DFT results

Within r2SCAN, CrGa2 (space group P6/mmm) (remark: without LO-TO splitting) is found to have a highest optical phonon frequency at Γ of 236 cm⁻¹. Within LDA, MnFeAu₄Ga₂ (space group P4/mmm) (remark: without LO-TO splitting) is found to have a highest optical phonon frequency at Γ of 203 cm⁻¹.